First-principles data

Compound  Space group  Case  Method  Remark  Result
Li2SbBiO6  R3  -  mBJ  doubtful  hole eff. mass (directional harmonic avg.) 3.711 mₑ
AgCu3O2  Cmce  +1% biaxial strain in the (001) plane  LDA  -  hole eff. mass (directional harmonic avg.) 0.295 mₑ; total energy per atom referenced to zero strain 0.380 meV/atom
Sn8SSe4Te3  Pm  -  r2SCAN+rVV10  -  hole eff. mass (directional harmonic avg.) 0.438 mₑ
HgZn4Se4Te  Imm2  +1.2% biaxial strain in the (001) plane  r2SCAN  -  hole eff. mass (directional harmonic avg.) 0.213 mₑ
ordered Mg0.375Zn0.625O  Imm2  -0.75% biaxial strain in the (010) plane  PBE  -  hole eff. mass (directional harmonic avg.) 0.883 mₑ; total energy per atom referenced to zero strain 1.007 meV/atom; average in-plane stress (tensile positive) -1.530 GPa
Sr2HfSnO6  C2/m  at 1.5 GPa  PBE  doubtful  hole eff. mass (directional harmonic avg.) 2.101 mₑ
cubic double perovskite BYNO  -  -  PBE  doubtful  hole eff. mass (directional harmonic avg.) 1.403 mₑ
TiSiC2  P63mc  -  AM05  -  hole eff. mass (directional harmonic avg.) 0.698 mₑ
PbZnF4  Cmc21  -  AM05  doubtful  hole eff. mass (directional harmonic avg.) 4.929 mₑ
bismuth tungstate (Bi2WO6)  Cmce  -  PBEsol  doubtful  hole eff. mass (directional harmonic avg.) 1.599 mₑ
MgSnO2  P4mm  -  r2SCAN+D3(BJ)  -  hole eff. mass (directional harmonic avg.) 1.616 mₑ
ordered Ge0.75Si0.25O2  Immm  -3.6% uniaxial strain along [100], other dimensions held  PBE  -  hole eff. mass (directional harmonic avg.) 1.344 mₑ; total energy per atom referenced to zero strain 22.61 meV/atom; uniaxial tensile stress (negative in compression) -22.42 GPa
Cu2GaAlTe4  I-4  +2.4% uniaxial strain along [100], other dimensions held  PBE  -  hole eff. mass (directional harmonic avg.) 0.135 mₑ; total energy per atom referenced to zero strain 3.366 meV/atom; uniaxial tensile stress (negative in compression) 1.618 GPa
ordered Ge1.5Si1.5N4  P-6  +1% biaxial strain in the (0001) plane  PBE  doubtful  hole eff. mass (directional harmonic avg.) 2.854 mₑ
Cs2SiSe3  C2/m  +3.6% shear strain between [001] and [010]  PBEsol  -  hole eff. mass (directional harmonic avg.) 1.455 mₑ; total energy per atom referenced to zero strain 0.623 meV/atom; shear stress τ 0.153 GPa
Sr3ZrTi2O9  Cmmm  -  r2SCAN  -  hole eff. mass (directional harmonic avg.) 1.361 mₑ
Al3AsSb2  P3m1  -  r2SCAN+D3(BJ)-ATM  -  hole eff. mass (directional harmonic avg.) 0.281 mₑ; Hill shear modulus 34.85 GPa; VRH-averaged elastic modulus E 88.12 GPa; elastic stiffness c11 112.5 GPa; elastic stiffness c12 40.95 GPa
cotunnite (lead chloride)  -  +4.5% biaxial strain in the (001) plane  GLLB-SC  -  hole eff. mass (directional harmonic avg.) 2.570 mₑ
In8P7As  Cm  -  rSCAN  -  hole eff. mass (directional harmonic avg.) 0.172 mₑ
In2Ga2SSe3  P3m1  -  LDA  -  hole eff. mass (directional harmonic avg.) 0.138 mₑ
PbMgSSe  P-6m2  on the lattice of PbCdSSe  PBE+D3(BJ)  -  hole eff. mass (directional harmonic avg.) 0.578 mₑ
ordered In0.2Ga0.8N  R3m  -1.5% biaxial strain in the (0001) plane  LDA  -  hole eff. mass (directional harmonic avg.) 0.479 mₑ; total energy per atom referenced to zero strain 7.116 meV/atom; average in-plane stress (tensile positive) -6.357 GPa
monoclinic zirconia  -  -  PBE  doubtful  hole eff. mass (directional harmonic avg.) 2.507 mₑ
Ti3GeO8  Cmmm  -2.4% biaxial strain in the (010) plane  PBE  -  hole eff. mass (directional harmonic avg.) 2.231 mₑ; total energy per atom referenced to zero strain 23.20 meV/atom; average in-plane stress (tensile positive) -15.42 GPa
Ba2CaTi3O9  P-3m1  on the lattice of Ba2SrTi3O9  r2SCAN+rVV10  -  hole eff. mass (directional harmonic avg.) 1.179 mₑ
ordered InSe0.5S0.5  P-6m2  -  PBE+D3  -  hole eff. mass (directional harmonic avg.) 0.142 mₑ; Hill shear modulus 15.01 GPa; VRH-averaged elastic modulus E 38.64 GPa; elastic stiffness c11 67.12 GPa; elastic stiffness c12 22.87 GPa
high quartz (silica)  -  -  r2SCAN  doubtful  hole eff. mass (directional harmonic avg.) 2.971 mₑ
HfZr2S6  P-3m1  -  r2SCAN  -  hole eff. mass (directional harmonic avg.) 0.788 mₑ
ordered Sc0.5In0.5N  R-3m  -  WC  -  hole eff. mass (directional harmonic avg.) 0.414 mₑ
Ga3PAs2  Cm  +1.2% uniaxial strain along [001]  PBE  -  hole eff. mass (directional harmonic avg.) 0.104 mₑ; total energy per atom referenced to zero strain 0.897 meV/atom; uniaxial tensile stress (negative in compression) 1.148 GPa
wurtzite MgO  P63mc  at 6 GPa  PBEsol+D3  -  hole eff. mass (directional harmonic avg.) 0.845 mₑ
Mg6ZnO7  R-3m  +0.5% biaxial strain in the (11-20) plane  PBE  -  hole eff. mass (directional harmonic avg.) 1.671 mₑ; total energy per atom referenced to zero strain 0.456 meV/atom; average in-plane stress (tensile positive) 1.745 GPa